{"compound": "benzene chromium tricarbonyl (C9H6CrO3)", "space_group": "P21/m", "method": "r2SCAN+rVV10", "dE_g/dP [meV/GPa]": -42.7, "calculated band gap volume deformation potential [eV]": 0.53, "calculated volume deformation potential of the minimum direct band gap [eV]": 0.52, "bulk modulus −V(∂P/∂V) [GPa]": 12.4}
{"compound": "C7H6N6O2", "space_group": "P-1", "method": "r2SCAN+rVV10", "dE_g/dP [meV/GPa]": -87.5, "calculated band gap volume deformation potential [eV]": 1.36, "calculated volume deformation potential of the minimum direct band gap [eV]": 1.40, "bulk modulus −V(∂P/∂V) [GPa]": 15.5}
{"compound": "Ba3HfF10", "space_group": "Cmcm", "method": "r2SCAN", "dE_g/dP [meV/GPa]": 17.9, "calculated band gap volume deformation potential [eV]": -1.18, "bulk modulus −V(∂P/∂V) [GPa]": 65.6}
{"compound": "Fe(BF4)3", "space_group": "P63/m", "method": "r2SCAN+U+rVV10", "dE_g/dP [meV/GPa]": 61.5, "calculated band gap volume deformation potential [eV]": -1.03, "calculated volume deformation potential of the minimum direct band gap [eV]": -1.03, "relative change in magnetic moment per unit volumetric strain, (dM/M)/(dV/V)": 0.00, "bulk modulus −V(∂P/∂V) [GPa]": 16.8}
{"compound": "SrZrF6", "space_group": "Cmme", "method": "r2SCAN", "dE_g/dP [meV/GPa]": 16.8, "calculated band gap volume deformation potential [eV]": -1.47, "calculated volume deformation potential of the minimum direct band gap [eV]": -1.47, "bulk modulus −V(∂P/∂V) [GPa]": 87.3}
{"compound": "Ca2SnMoO6", "space_group": "P21/c", "method": "r2SCAN", "dE_g/dP [meV/GPa]": -6.2, "calculated band gap volume deformation potential [eV]": 1.08, "calculated volume deformation potential of the minimum direct band gap [eV]": 1.03, "relative change in magnetic moment per unit volumetric strain, (dM/M)/(dV/V)": 0.09, "bulk modulus −V(∂P/∂V) [GPa]": 172}
{"compound": "La2MgPdO6", "space_group": "P21/c", "method": "r2SCAN", "dE_g/dP [meV/GPa]": 21.9, "calculated band gap volume deformation potential [eV]": -3.30, "calculated volume deformation potential of the minimum direct band gap [eV]": -3.56, "bulk modulus −V(∂P/∂V) [GPa]": 151}
{"compound": "ordered In0.5Ga0.5S", "space_group": "C2/c", "method": "r2SCAN+rVV10", "dE_g/dP [meV/GPa]": -175, "calculated band gap volume deformation potential [eV]": 4.13, "calculated volume deformation potential of the minimum direct band gap [eV]": 6.67, "bulk modulus −V(∂P/∂V) [GPa]": 23.7}